SrCuMnTe3(001) surface [P2_1/m, no. 11], thickness t = 9.0 Å by PBEsol+DMFT → calculated band gap 0.00 eV
Ti2V4W3 [P-3m1], (11-20) surface, 8.7 Å film by DFT-PBEsol → surface energy 2.72 J/m2
CaTi2O4-type magnesium aluminium oxide, phosphorus replacing magnesium, 25% P doping by DSH → calculated widest gap near the Fermi level 4.270 eV, calculated gap between filled and empty levels 4.270 eV, net spin moment of the cell 1 μB, largest spin moment on one atom 0.256 μB
Ba2MnAs2O8 [P-1, no. 2] by hybrid DFT (HSE06) → lattice constant a 5.386 Å, lattice constant b 5.934 Å, lattice constant c 7.167 Å
In8TeS2Se5 [P3m1, no. 156], phosphorus replacing sulfur (site 1 of 2), site fraction 1/6 by r²SCAN+rVV10 (remark: doubtful) → net spin moment of the cell 0.125 μB, largest spin moment on one atom 0.048 μB
Rb2SeCl6 [Fm-3m, no. 225], tungsten replacing selenium, site fraction 1/4 by DFT (r2SCAN) (remark: doubtful: the run may have ended in a false, metastable or unconverged electronic or spin state) → substitution energy -2.89 eV
FeRh4 [I4/mmm, no. 139] by BEEF-vdW (remark: not the ground state) → calculated band gap 0.00 eV
MnFeGe(010) surface [Pmmn, no. 59], thickness t = 9.4 Å by DFT (r2SCAN) → mean distance to the nearest neighbour 2.480 Å, distance between the film's outermost nuclei 8.065 Å, shortest distance between two atoms 2.443 Å
Ga3AlAs2Sb2 [Pm, no. 6], indium replacing gallium (site 3 of 3), site fraction 1/12 by hybrid DFT (HSE06) (remark: doubtful: it includes the strain energy of another functional's geometry) → substitution energy 0.45 eV
Ag3CuIn4Te8 [P-4], Sb substituting for Te (next to 1 Ag, 1 Cu and 2 In), 1 in 16 by rev-vdW-DF2 (remark: doubtful: it includes the strain energy of another functional's geometry) → substitution energy 0.90 eV
BaLaNiRuO6 [I-4, no. 82] by DFT (r2SCAN) → largest spin moment on one atom 1.780 μB
LiSr4Fe3O12 [Im-3m, no. 229], neutral strontium-site vacancy, 40-atom host supercell, chemical potentials taken from the elemental phases by DFT (r2SCAN) → defect formation energy 10.03 eV